## clean Pt(111), reaction Hf(NEtMe)4 → Hf(NEtMe)3* + NEtMe* (Hf(NEtMe)4 = tetrakis(ethylmethylamido)hafnium), A = 1.07 nm² per cell
r2SCAN+rVV10 results
remark: crowded by its periodic images; its electronic state is in doubt; the saddle may be that of another motion
Hf-N distance at the transition state (a bond that the reaction breaks): 3.75 Å
lower bound on the transition state's imaginary frequency: 124 cm-1